crystal  space group  method  result
Au5La5Pd2  No. 12  r²SCAN  interband ε2 (0.5 eV) 86; interband ε2 (0.75 eV) 48; interband ε2 (1 eV) 34; interband ε2 (1.25 eV) 26; interband ε2 (1.5 eV) 19; interband ε2 (2 eV) 10
FeGeSc  No. 189  r²SCAN  formation energy -0.6 eV per atom
AgCu4Y  No. 216  r²SCAN  states at the Fermi level 0.59 per eV per atom
NiPt2Zr  No. 139  r²SCAN  colour CIELAB (L*) 76; colour CIELAB (a*) 0.00; colour CIELAB (b*) -5; colour CIELAB (C*) 5
AlAuPd  No. 2  r²SCAN  volume 15 Å³ per atom
Ga2PdRhSr  No. 129  r²SCAN  formation energy -0.7 eV per atom
Ge7Ni12Sr2  No. 174  r²SCAN  plasma frequency 2.47 eV; rms Fermi velocity 2.21 ×10⁵ m/s; resistivity times mean free path 19.6 ×10⁻¹⁶ Ω m²; lowest plasma frequency 1.64 eV; highest plasma frequency 3.59 eV; resistivity times mean free path along best axis 10.3 ×10⁻¹⁶ Ω m²
As3GaPt4Sr2  No. 115  r²SCAN  absorption of a small sphere in water (400 to 700 nm) 25 μm²/μm³; absorption of a small sphere in water (700 to 1350 nm) 7.5 μm²/μm³
C15H12O4  No. 4  r2SCAN+rVV10  volume 9 Å³ per atom
C8H17N3O5  P21  r2SCAN+rVV10  electron density of states mass 6.6 m_e; effective density of conduction states at 300 K 4.3e+20 per cm³; distance to the next conduction band 0.04 eV; hole mass 25 m_e; hole density of states mass 17 m_e; effective density of valence states at 300 K 1.8e+21 per cm³
BrClHY  No. 187  r2SCAN+rVV10 shifted to the HSE06 gap  refractive index at long wavelengths 2.02; electronic permittivity 4.06; refractive index at 589 nm 2.07; birefringence at long wavelengths 0.090; birefringence at 589 nm 0.105; Abbe number 28
GaMgSn4  No. 14  r²SCAN  field gradient Vzz (Mg) -0.65 ×10²¹ V/m²; field gradient's asymmetry (Mg) 0.93; quadrupole coupling size (Mg) 3.14 MHz; highest NQR line (Mg) 0.842 MHz; field gradient Vzz (Ga) -3.05 ×10²¹ V/m²; field gradient's asymmetry (Ga) 0.96
GdRh2  Fd-3m  r²SCAN  states at the Fermi level 0.48 per eV per atom
Am3O10U2  No. 12  r2SCAN+U  electrons per atom (filled shells, U 6d) 1.5; band centre from the Fermi level (filled shells, U 6d) -5.16 eV; electrons per atom (filled shells, U 5f) 2.5; band centre from the Fermi level (filled shells, U 5f) -2.49 eV; electrons per atom (filled shells, Am 6d) 1.2; band centre from the Fermi level (filled shells, Am 6d) -4.65 eV
V2RhIr3  Cmmm  r²SCAN  site moments (V) 0.55 μB; site moments (Rh) -0.13 μB
Ca2GaMg3  No. 8  r²SCAN  reflectance (450 nm) 68 %; reflectance (550 nm) 65 %; reflectance (633 nm) 71 %; reflectance (650 nm) 72 %
BeGeAs2  I-42d  r2SCAN with spin–orbit coupling  r2SCAN gap with the coupling 0.82 eV
La2Pt7  R-3m  r²SCAN  permittivity at 633 nm (ε1) -4.2; permittivity at 633 nm (ε2) 27
MnTi4  No. 87  r²SCAN  mean Bader charge (Ti) 0.49 e; mean Bader charge (Mn) -1.96 e
Fr4HBr3  Cmmm  r2SCAN+rVV10 shifted to the HSE06 gap  onset of direct absorption at 1 per μm 4.06 eV; calculated onset above band gap 0.30 eV; onset of direct absorption at 10 per μm 4.45 eV; direct absorption at 589 nm 0.00 per μm; efficiency of an ideal solar cell 0.5 μm thick by direct absorption 0.0 %
Cl8CsH2Re  No. 2  r2SCAN+rVV10 shifted to the HSE06 gap  calculated onset above band gap 0.01 eV; onset of direct absorption at 10 per μm 1.29 eV; direct absorption at 589 nm 0.29 per μm; efficiency of an ideal solar cell 0.5 μm thick by direct absorption 17.0 %
Al4Ba3Ga2  No. 12  r²SCAN  elastic constant (C11) 65.8 GPa; elastic constant (C12) 17.7 GPa; elastic constant (C13) 20.5 GPa; elastic constant (C22) 84.0 GPa; elastic constant (C23) 22.8 GPa; elastic constant (C33) 75.3 GPa
C8H5LiO4  No. 14  r2SCAN+rVV10  calculated least direct gap 3.60 eV
RbNaInF5  C2/c  r²SCAN  field gradient Vzz (Rb) 5.62 ×10²¹ V/m²; field gradient's asymmetry (Rb) 0.61; quadrupole coupling size (Rb) 18.2 MHz; highest NQR line (Rb) 9.63 MHz; field gradient Vzz (Na) 1.04 ×10²¹ V/m²; field gradient's asymmetry (Na) 0.16